Simulation summary

Co2B (I4/mcm), P substituting for B, 1 in 8 | vdW-DF-cx (remark: doubtful: it includes the strain energy of another functional's geometry) | substitution energy: 0.21 eV
tetragonal Ti₄Mo intermetallic (I4/m) | PET-OMat-S (machine-learned potential) | volume: 16.9 Å³ per atom
Ti2SbTe2 (R-3m) | rVV10 | lowest optical phonon at the zone centre (negative if imaginary): 65.07 cm⁻¹
CrCo4 (C2/m), neutral H interstitial, 30-atom cell, Co-rich | MACE-MPA-0 (machine-learned potential) | formation energy: -0.10 eV
hexagonal manganese selenide MnSe (P6₃/mmc), (11-20) surface plane, 7.5 Å thick film | r2SCAN (remark: not the ground state) | theoretical band gap: 0.00 eV [expt.: bulk MnSe (NaCl type, Fm-3m): band gap = 2.5 eV]
tetragonal MnAgAl₂ intermetallic (P4/mmm) | HSE06 | density of states within about 0.4 eV of the Fermi level: 0.256 states/eV per atom | spin polarisation near the Fermi level: -9.01 % | largest spin moment on one atom: 3.599 μB
orthorhombic Pt₃Si, (001) surface plane, 8.3 Å thick film | PBEsol | surface energy: 2.00 J/m²
CsCl-type YAl, Ta at the Y position (Ta_Y), 1 in every 16 substituted | SCAN | density of states within about 0.4 eV of the Fermi level: 0.519 states/eV per atom
tetragonal silver cadmium gallium oxide AgCd₂GaO₄ (I-42m), (100) surface plane, 7.7 Å thick film | LDA | theoretical smallest direct gap: 0.596 eV
trigonal Zn₂Al₃ intermetallic (P-3m1), (10-10) surface plane, 9.7 Å thick film | PET-OMAD-S (machine-learned potential) | surface energy: 1.03 J/m²
Cu8Sb (I4/mmm) | PBEsol | volume: 12.5 Å³ per atom
tetragonal Mg₆LaCu₂ intermetallic (P4/mmm), Mn at the Cu position (Mn_Cu), 12.5% Mn-doped | r2SCAN+rVV10 (remark: doubtful: the k-mesh, or the interpolation on it, may be too coarse) | density of states within about 0.4 eV of the Fermi level: 0.514 states/eV per atom | spin polarisation near the Fermi level: -1.85 %